Simulation summary

Crystal & Space group & Method & Mixing enthalpy with respect to Fm-3m PtIn$_2$ and Fm-3m PtGa$_2$ [meV per atom] \\
\hline
GaInPt & F-43m, no. 216 & RPA@r2SCAN & 52.63 \\